When W2Te3Se [Pm] is calculated with r2SCAN+rVV10, the average self-force constant of W is 297 N/m, the average self-force constant of Te is 146 N/m and the average self-force constant of Se is 179 N/m.
When chalcopyrite magnesium germanium diarsenide is calculated with r2SCAN, the average self-force constant of Mg is 94 N/m, the average self-force constant of Ge is 182 N/m and the average self-force constant of As is 151 N/m.
When WTe2 [R3m] is calculated with r2SCAN+rVV10, the average self-force constant of W is 287 N/m and the average self-force constant of Te is 176 N/m.
We ran r2SCAN+rVV10 on CsGdS2 [R-3m] and found that its average self-force constant of Cs is 36 N/m, its average self-force constant of Gd is 130 N/m and its average self-force constant of S is 88 N/m.